## Y₅Al₂Sb (yttrium aluminum antimonide) (Cmcm)
r²SCAN results
density: 4.64 g/cm3
energy relative to the most stable decomposition products: -20 meV atom⁻¹
energy of cohesion: 4.43 eV/atom
total DOS at the Fermi energy: 0.69 per eV per atom